First-principles data

| compound | symmetry | system | experimental value | theory | remark | result |
|---|---|---|---|---|---|---|
| rock-salt tin telluride | #225 | - | density = 6.445 g/cm³ (β, cubic) | r2SCAN+rVV10 | - | calculated density 6.457 g/cm^3; avg. NN distance rNN 3.164 Å; mean nearest-neighbour (NN) distance of tin for a coordination number of 9 3.601 Å |
| Pt2Pd9Cu | #123 | Cd at the Pd position (CdPd) (site 4 of 4), dopant: Cd, 5.56% | - | r2SCAN | - | electronic density of states near the Fermi level (within about 0.4 eV) 1.298 states/eV per atom |
| AgInZrTe3 | #11 | - | - | mBEEF | doubtful: it includes the strain energy of another functional's geometry | ΔHf -0.56 eV per atom |
| Pd3NiSi3Ge | #6 | - | - | r2SCAN | - | calculated density 7.689 g/cm^3; avg. NN distance rNN 2.388 Å; a 5.530 Å; unit-cell parameter b 3.447 Å; c-axis length 6.059 Å; β (conventional cell) 90.04 ° |
| LaTaN2O | #26 | C at the N position (CN) (4-fold site), 1 out of 16 | - | GW (G0W0@r2SCAN) | - | computed gap between the highest occupied and lowest unoccupied levels 0.694 eV |
| IrO2 (iridium oxide) | #205 | As at the O position (AsO), 1 out of 16 | - | SevenNet-0 (machine-learned potential) | - | substitution energy 3.90 eV |
| ordered AlAs0.5Sb0.5 | #12 | Si at the Sb position (SiSb), 1 out of 18 | - | LDA | doubtful: it includes the strain energy of another functional's geometry | substitution energy 0.63 eV |
| ordered Mg0.125Cd0.25Zn0.625O | #6 | neutral interstitial O (O_i), vs. pure elements, 32 atoms/cell | - | LDA | doubtful: it includes the strain energy of another functional's geometry | energy of formation 0.99 eV |
| BaHf3N4 | #194 | Cl at the N position (ClN) (3-fold site), 1 out of 24 | - | mBEEF | - | electronic density of states near the Fermi level (within about 0.4 eV) 0.270 states/eV per atom |
| Y3AuAl3Si2 | #157 | neutral Au vacancy (VAu), supercell size: 54 atoms | - | rev-vdW-DF2 | - | electronic density of states near the Fermi level (within about 0.4 eV) 0.426 states/eV per atom |
| β-gallium selenide | - | Bi at the Se position (BiSe), 1 out of 16 | - | rVV10 | - | computed gap between the highest occupied and lowest unoccupied levels 0.000 eV |
| (100) MnNi3 surface | #139 | t_film = 7.0 Å | - | PBEsol | not the ground state | electronic density of states near the Fermi level (within about 0.2 eV) 1.331 states/eV per atom; spin polarisation of the electronic states near the Fermi level -34.57 %; largest local spin magnetic moment μ_spin 3.611 μB |
| CsCuSe4 | P212121 | neutral Cs vacancy, 48-atom cell, from the pure elements | - | r2SCAN | doubtful: it includes the strain energy of another functional's geometry | energy of formation 3.31 eV |
| CrTe2I | #12 | atomically thin sheet, thickness 1 layer | - | LDA | - | CBM depth below vacuum 4.61 eV |
| Y3PBi2 | P-3m1 | (10-10) surface, 14.6 Å film | - | PBEsol | - | electronic density of states near the Fermi level (within about 0.2 eV) 0.402 states/eV per atom |
| (11-20) TiNbCAs surface | #187 | t_film = 4.9 Å | - | PET-MAD-S 1.6 (machine-learned potential) | - | γ_surf 2.39 J/m^2 |
| Ta2S | #129 | - | - | r2SCAN+SOC | - | computed VBM–CBM gap 0.00 eV |
| cubic Laves phase TiCo2 | - | Na at the Ti position (NaTi), 1 out of 8 | - | LDA | - | electronic density of states near the Fermi level (within about 0.4 eV) 1.378 states/eV per atom |
| Nb2W2Mo | #42 | - | - | r2SCAN | - | a 3.198 Å; unit-cell parameter b 4.541 Å; c-axis length 22.85 Å; calculated density 13.00 g/cm^3; avg. NN distance rNN 2.738 Å; minimum atomic pair distance r_min 2.709 Å |
| K3LaF6 | #12 | - | - | PBEsol | without LO-TO splitting | maximum zone-center phonon frequency (no LO-TO splitting) 430 1/cm |
| ZrIr2Zn | #225 | - | - | PBEsol | - | ΔHf -0.63 eV per atom |
| α-TeO2 | P41212 | Re substituting for Te, 1 in 8 | - | r2SCAN | - | total spin magnetic moment of the cell 3 μB |
| SiSb4Te7 | P-3m1 | Bi substituting for Si, 1 in 4 | - | r2SCAN+rVV10 | - | a 4.289 Å; c-axis length 23.91 Å; avg. dopant–NN distance (6 neighbors) 3.104 Å; lattice volume change on a per-atom basis 1.064 % |
| (110) MgAu2Bi surface | #123 | t_film = 9.7 Å | - | r2SCAN | - | avg. NN distance rNN 2.857 Å; geometric slab thickness excluding atomic radii 7.468 Å; minimum atomic pair distance r_min 2.762 Å |